Calculated properties

Sc2TiAlN in P4/mmm, no. 123 by MACE-MPA-0 (machine-learned potential) (remark: without LO-TO splitting) -> maximum zone-center phonon frequency (no LO-TO splitting) 432 cm^-1
InSb2S in P-1, no. 2, on the lattice of InSb2Se by DFT-PBEsol (remark: without LO-TO splitting) -> maximum zone-center phonon frequency (no LO-TO splitting) 268 cm^-1
MgCu2GeTeSe3 in Cm by PET-OMat-S+D3(BJ) (machine-learned potential) (remark: without LO-TO splitting) -> maximum zone-center phonon frequency (no LO-TO splitting) 291 cm^-1
Ga3AlAs2Sb2 in R3m, no. 160, +1% uniaxial strain along [1-100] by DFT-PBEsol (remark: without LO-TO splitting) -> maximum zone-center phonon frequency (no LO-TO splitting) 354 cm^-1
anti-NiAs-type niobium nitride, +0.8% uniaxial strain along [0001] by SevenNet-l3i5 (machine-learned potential) (remark: without LO-TO splitting) -> maximum zone-center phonon frequency (no LO-TO splitting) 644 cm^-1
MgLaZn in P-62m, no. 189 by DFT-HSE06 (remark: without LO-TO splitting) -> maximum zone-center phonon frequency (no LO-TO splitting) 242 cm^-1
K2TeCl4 in I4/mmm, no. 139 by DFT-PBEsol (remark: without LO-TO splitting) -> maximum zone-center phonon frequency (no LO-TO splitting) 259 cm^-1
GaAlB2P4 in Pm, no. 6, -2.4% biaxial strain in the (100) plane by DFT-PBEsol (remark: without LO-TO splitting) -> maximum zone-center phonon frequency (no LO-TO splitting) 743 cm^-1
Pt2AuAg3 in P4/mmm, no. 123, at 3 GPa by DFT-r2SCAN (remark: without LO-TO splitting) -> maximum zone-center phonon frequency (no LO-TO splitting) 184 cm^-1
Rb2SeCl4IBr in I4mm, +2.25% shear strain between [100] and [001] by DFT-r2SCAN (remark: without LO-TO splitting) -> maximum zone-center phonon frequency (no LO-TO splitting) 265 cm^-1
Bi4Sb2S3 in P-3m1, no. 164, +1.5% biaxial strain in the (0001) plane by rVV10 (remark: without LO-TO splitting) -> maximum zone-center phonon frequency (no LO-TO splitting) 199 cm^-1
Sn3Ge4C in P3m1, at 1.5 GPa by DFT-r2SCAN (remark: without LO-TO splitting) -> maximum zone-center phonon frequency (no LO-TO splitting) 583 cm^-1
MgLa2ZrO6 in R3, no. 146 by DFT-PBEsol (remark: without LO-TO splitting) -> maximum zone-center phonon frequency (no LO-TO splitting) 689 cm^-1
GeO in Imm2 by optPBE-vdW (remark: without LO-TO splitting) -> maximum zone-center phonon frequency (no LO-TO splitting) 591 cm^-1
GaGeO3 in P-31m, no. 162 by DFT-r2SCAN (remark: without LO-TO splitting) -> maximum zone-center phonon frequency (no LO-TO splitting) 797 cm^-1
Hf2Sn3S10 in P-3m1, no. 164, +3.6% shear strain between [11-20] and [0001] by rVV10 (remark: without LO-TO splitting) -> maximum zone-center phonon frequency (no LO-TO splitting) 338 cm^-1